{"formula": "vacancy (CN = 4 site) neighboring La (HfO₂ host, Δμ(O) = −3 eV)", "xc": "r2SCAN (Freysoldt)", "first-electron trap depth [eV]": 1.83, "lattice relaxation energy for the first electron [eV]": 0.998}